Simulation summary

r2SCAN predicts that orthorhombic AuCa₂Cu in Amm2 has an absolute value of the nuclear quadrupole coupling constant of gold of 207 MHz and an Au NQR frequency ν_NQR (highest line) of 112 MHz.
r2SCAN predicts that orthorhombic AlAuNi₂ in Pmmn has an absolute value of the nuclear quadrupole coupling constant of gold of 74.8 MHz and an Au NQR frequency ν_NQR (highest line) of 39.0 MHz.
r2SCAN gives rhombohedral Au₆MnZn₈ in R3̄ an absolute value of the nuclear quadrupole coupling constant of gold of 103 MHz and an Au NQR frequency ν_NQR (highest line) of 52.6 MHz.
r2SCAN gives SmAuGe in P63mc an absolute value of the nuclear quadrupole coupling constant of germanium of 3.56 MHz and a Ge NQR frequency ν_NQR (highest line) of 0.593 MHz.
r²SCAN+rVV10 predicts that tetragonal AgAuCl₆Fr₂ in I4/mmm has an absolute value of the nuclear quadrupole coupling constant of gold of 52.3 MHz and an Au NQR frequency ν_NQR (highest line) of 26.2 MHz.
r²SCAN+rVV10 gives monoclinic Ba₄NS in C2/m an absolute value of the nuclear quadrupole coupling constant of sulfur of 1.82 MHz and a S NQR frequency ν_NQR (highest line) of 1.01 MHz.
r2SCAN predicts that rhombohedral AlGaO₂ in R3̄m has an absolute value of the nuclear quadrupole coupling constant of aluminum of 3.07 MHz and an Al NQR frequency ν_NQR (highest line) of 0.922 MHz.
r2SCAN predicts that hexagonal Ga₃IrLa₃Si₂ in P6̄2m has an absolute value of the nuclear quadrupole coupling constant of iridium of 74.8 MHz and an Ir NQR frequency ν_NQR (highest line) of 37.4 MHz.